| compound | case | theory | remark | thermochemical threshold energy at 0 K [eV] |
|---|---|---|---|---|
| the gas-phase dissociative ionization e⁻ + ZrCl3(Me-amd) → ZrCl2(Me-amd) + Cl⁺ + 2 e⁻ | Me-amd: N,N'-dimethylacetamidinato | ωB97M-V//ωB97X-D3(BJ) | not checked against measurements | 17.72 |
| TiI⁻ formation by electron attachment to gas-phase TiOI with loss of a neutral oxygen atom | - | r2SCAN-D4//ωB97X-D3(BJ) | not checked against measurements | 6.11 |